Simulation summary

Calculations on a hydroxyl's O at interstitial H (charge +1) in amorphous 2:1:1 indium-gallium-zinc oxide with r2SCAN with half a core hole (remark: such values missed their lab check; a learned potential made the glass; some sites aren't minima in HSE06; some sites include a lasting rearrangement of the glass) yield an O K-edge XANES centre-of-gravity shift relative to the defect-free host at the same atom, averaged over the 4 sites coordinated by 1 In, 1 Ga and 1 Zn of 1.43 eV and a change in centroid energy of an atom's O K-edge absorption on introducing the defect, averaged over the 3 sites with a first coordination shell of 1 In and 2 Zn of 1.42 eV. Calculations on an Al atom (bonded to 5 O at 1.76 to 1.90 Å; 4.6 Å from the defect's centre; 3.3 Å into the amorphous Al2O3 from the other interface) at an O vacancy with added H (charge +3; 3.7 Å into the amorphous Al2O3 from the interface) in a stack of amorphous Al2O3 on amorphous InGaZn4O7 with PBEsol ΔSCF on HSE06 geometries (remark: atoms' shifts narrowly missed their lab check; one small model of the interface; includes a wider rearrangement of the stack; atoms move off their sites; the passivant doesn't stay bonded at the defect; a lower structure may be missing; the frozen core made Al's shifts 12% off in test molecules) yield an Al 2p core-level shift relative to the same atom in the defect-free structure of 0.67 eV, an Al 2p core-level shift in the initial-state approximation, with respect to the same atom in the absence of the defect of 0.74 eV and a final-state contribution to the Al 2p core-level shift relative to the same atom without the defect of -0.07 eV.